When Sn5Te4 (P-3m1, No. 164) is calculated with r²SCAN+rVV10, the formation energy is -0.24 eV per atom.

When InAlBi2 (P3) is calculated with r²SCAN+rVV10, the formation energy is 0.02 eV per atom.

When Sr2YbSi3O9 (C2/c, No. 15) is calculated with HSEsol, the formation energy is -3.18 eV per atom.

When Sc3NbN4 (P6_3/mmc, No. 194) is calculated with r2SCAN meta-GGA, the formation energy is -1.88 eV per atom.

We ran r2SCAN meta-GGA on vanadyl arsenate (VO(AsO4)) (Cc, No. 9) and found that its formation energy is -1.79 eV per atom.

When VAu5BeSb3 (Pmm2, No. 25) is calculated with r²SCAN+rVV10, the formation energy is -0.05 eV per atom.

When Sr2La2O5 (P-3m1, No. 164) is calculated with r2SCAN meta-GGA, the formation energy is -3.27 eV per atom.

When tetragonal Ba2YCu3O6 (P4/mmm, No. 123) is calculated with r2SCAN meta-GGA, the formation energy is -2.13 eV per atom.

When CuGaGeP3 (C2, No. 5) is calculated with r²SCAN+rVV10, the formation energy is -0.23 eV per atom.

When MgGeO2(OH)2 (Cm) is calculated with HSE06+D3, the formation energy is -1.82 eV per atom.

We ran r2SCAN meta-GGA on Ba4Ga10Sb4O17 (P1, No. 1) (no spin) and found that its formation energy is -2.02 eV per atom.

When NaAlTe2 (C2/c, No. 15) is calculated with r2SCAN meta-GGA, the formation energy is -0.83 eV per atom.

When Sr3ScInSb4 (P2/m) is calculated with r2SCAN meta-GGA, the formation energy is -1.03 eV per atom.

When V2NiH6 (Immm) is calculated with r2SCAN meta-GGA, the formation energy is -0.15 eV per atom.

We ran r2SCAN meta-GGA on Mo3N2H (P6_3/mmc, No. 194) and found that its formation energy is -0.40 eV per atom.

When BiTi2O5 (C2/m, No. 12) is calculated with r²SCAN+U+rVV10, the formation energy is -2.74 eV per atom.

When SrMgGe2 (Pnma, No. 62) is calculated with r2SCAN meta-GGA, the formation energy is -0.53 eV per atom.

We ran r2SCAN meta-GGA on W4Fe2Ge (I4/mmm, No. 139) and found that its formation energy is 0.27 eV per atom.

We ran DFT (PBEsol) on W19MoSi4 (P4/mmm, No. 123) and found that its formation energy is -0.13 eV per atom.

When zirconium oxycarbonate (ZrO(CO3)) (P2_1/m, No. 11) is calculated with r²SCAN+rVV10, the formation energy is -2.54 eV per atom.

We ran revTPSS on Hf2TaFe8Al (P-4m2, No. 115) and found that its formation energy is -0.30 eV per atom.

When Bi2SiSe5 (P21/c) is calculated with r²SCAN+rVV10, the formation energy is -0.45 eV per atom.

When LuBiMn2Si2O10 (C2) is calculated with HSE06 hybrid DFT, the formation energy is -2.45 eV per atom.

In experiments on KCN (Fm-3m), the formation enthalpy is -113 kJ/mol (298 K). We ran r2SCAN meta-GGA on potassium cyanide (KCN) (C2/m, No. 12) and found that its formation energy is -0.34 eV per atom.